{"compound": "amorphous InGaZnO₄ cooled from the melt at 270 K/ps", "system": "Zn atom (neighbours O at 1.98, 2.01, 2.07, 2.23 and 2.28 Å; nearest metal Zn at 2.82 Å; 2.43 Å from the defect) at interstitial H (charge 0; as H on metal; nearest metals Zn at 1.8 Å, Ga at 2.3 Å, Zn at 2.4 Å, Ga at 2.5 Å and Ga at 3.3 Å)", "method": "HSE06 on r2SCAN geometries", "remark": "a learned potential made the glass; the structure isn't a minimum in HSE06; the isotropic part lacks core polarization; this form is never the stable one in HSE06", "isotropic ⁶⁷Zn hyperfine coupling [MHz]": -10.0, "principal ⁶⁷Zn hyperfine value (smallest in size) [MHz]": -9.6, "principal ⁶⁷Zn hyperfine value (middle in size) [MHz]": -10.1, "principal ⁶⁷Zn hyperfine value (largest in size) [MHz]": -10.4}
{"compound": "MoO₂Cl₂* → MoO₂Cl* + Cl* on Mo(110) precovered with 7.1 CH₃/nm²", "system": "1.12 nm² cell", "method": "harmonic transition-state theory on rev-vdW-DF2", "remark": "this method missed its lab check on clean surfaces' barriers; the layer rearranges into a higher form than its reference, and a lower one may exist; may be too fast, as any rise to the separated fragments isn't counted", "log10 of the forward rate constant in s⁻¹ (200 °C)": 10.1, "log10 of the forward rate constant in s⁻¹ (300 °C)": 10.5, "log10 of the forward rate constant in s⁻¹ (400 °C)": 10.9, "log10 of the reaction probability per collision from the gas (300 °C, if the layer doesn't block it)": 0.0}
{"compound": "the (110) twin boundary in monoclinic ZrO2", "method": "r2SCAN meta-GGA", "remark": "not checked against measurements; a lower structure may exist", "grain boundary energy [J/m²]": 0.455, "excess volume per area [Å]": 0.00}
{"compound": "amorphous Ga2O3", "system": "Ga atom (neighbours O at 1.94, 1.95, 1.95 and 2.05 Å; H at 1.62 Å; nearest metal Ga at 2.93 Å; 1.62 Å from the defect) at an O vacancy holding one H (charge -1; as H on metal; the missing O was bonded to 3 Ga; nearest metals Ga at 1.6 Å, Ga at 1.9 Å, Ga at 2.4 Å, Ga at 3.2 Å and Ga at 3.5 Å)", "method": "r2SCAN ΔSCF", "remark": "not checked against measurements; a learned potential made the glass; metals trap two of the electrons, and in HSE06 such forms are almost never as stable as charge +1; without the cell's charged background, about 0.2 eV higher per unit of positive charge", "core-level Ga 2p binding-energy shift (relative to its element's mean in the defect-free film) [eV]": 0.16}
{"compound": "Si(100)-(2×1), with one H on each dimer atom", "system": "reaction Si-H* + GaEt3 → Si-GaEt2* + C2H6 (ligand exchange on a hydrogen-ended surface), 1.18 nm² cell", "method": "HSE06-D3(BJ)//r2SCAN+rVV10", "remark": "its k-points omit Γ, so the gap may be too wide", "lowest unoccupied level of the slab (after the step, with any gaseous product gone, relative to vacuum) [eV]": -3.10}
{"compound": "corundum (Al₂O₃)", "system": "silicon incorporated on the aluminum sublattice paired with an oxygen monovacancy, in its lowest form at each charge", "method": "HSE06 hybrid DFT", "remark": "the supercell may bias an open shell's anisotropy; not checked against measurements", "transition level above the valence band top at a hydrostatic volume change of -1.5% (-1/-2) [eV]": 7.040, "transition level above the valence band top at a hydrostatic volume change of +1.5% (-1/-2) [eV]": 6.788, "transition level above the valence band top at -2% biaxial strain in the (001) plane (-1/-2) [eV]": 7.314, "transition level above the valence band top at +2% biaxial strain in the (001) plane (-1/-2) [eV]": 6.343, "transition level above the valence band top at -1% strain under uniaxial stress along [100] in the most favourable orientation (-1/-2) [eV]": 6.994, "transition level above the valence band top at +1% strain under uniaxial stress along [100] in the most favourable orientation (-1/-2) [eV]": 6.872}
{"compound": "amorphous HfO₂ with 6.7×10¹⁴ OH/cm²", "system": "reaction O-H* + Ru(EtCp)2 → O-Ru(EtCp)* + EtCpH (Ru(EtCp)2 = bis(ethylcyclopentadienyl)ruthenium) at a full inhibitor layer of acetylacetone (enol) (bound by Hacac + OH* → C5H7O2* + H2O; 3.3 per nm²), less one molecule per cell,, 1.19 nm² cell", "method": "optB88-vdW//r2SCAN+rVV10", "remark": "not checked against measurements; one patch of a glass that a learned potential made", "reaction energy (from the separated reactants to the adsorbed products) [eV]": 1.35}
{"compound": "wurtzite AlN with Sr on 12.5% of the cation sites and Zr on 12.5% of the cation sites", "system": "stress-free, one quasi-random Al36Sr6Zr6N48 cell", "method": "r2SCAN+rVV10", "static permittivity perpendicular to c (at fixed strain)": 10.34, "static permittivity along c (at fixed strain)": 12.26}
{"compound": "TiN(111) with a mixed O/OH termination (O:OH = 2:1) filling all sites of the next N layer", "system": "Ti atom (bonded to 4 Cl, and to O of the surface) of intact adsorbed TiCl4, coverage 1.08 per nm²", "method": "RPBE ΔSCF on r2SCAN+rVV10 geometries", "remark": "not checked against measurements; an idealized termination; less sure for a transition metal in a compound", "core-level Ti 2p3/2 binding-energy shift (relative to Ti bonded to 4 Cl in gaseous TiCl4, after adding the adsorbate-free surface's work function) [eV]": -5.24}
{"compound": "amorphous In-Ga-Zn oxide (In:Ga:Zn = 3:1:1)", "system": "In atom (bonded to 5 O at 2.07 to 2.26 Å), defect-free, quenched sample 1", "method": "r2SCAN with semicore states", "remark": "such values missed their lab check, which had only other elements; a learned potential made the glass", "quadrupole coupling C_Q of ¹¹⁵In [MHz]": 205}
{"compound": "Ca + Sb system (two neutral atoms in free space)", "system": "lowest electronic state found, classical scattering by the repulsive part of the potential, Ca striking Sb at rest, by laboratory energy", "method": "scalar-relativistic r2SCAN", "remark": "not checked against measurements", "nuclear stopping cross section (at 133 eV) [eV Å²]": 238, "nuclear stopping cross section (at 399 eV) [eV Å²]": 422, "nuclear stopping cross section (at 1329 eV) [eV Å²]": 712, "nuclear stopping cross section (at 3987 eV) [eV Å²]": 1060}
{"compound": "van der Waals stack of 4 WS₂ layers ordered AbA, BcB, CaC, AbA from the bottom up", "system": "sites lettered from the bottom, anions in capitals, doped by two symmetric gates, carriers at 300 K, atoms held fixed", "method": "DFT-LDA", "remark": "not checked against measurements", "share of the carriers on layer 1 from the bottom with 3×10¹³ holes per cm²": 0.09, "share of the carriers on layer 2 from the bottom with 3×10¹³ holes per cm²": 0.28, "share of the carriers on layer 3 from the bottom with 3×10¹³ holes per cm²": 0.41, "share of the carriers on layer 4 from the bottom with 3×10¹³ holes per cm²": 0.23, "share of the carriers on layer 1 from the bottom with 1×10¹³ holes per cm²": 0.05, "share of the carriers on layer 2 from the bottom with 1×10¹³ holes per cm²": 0.27}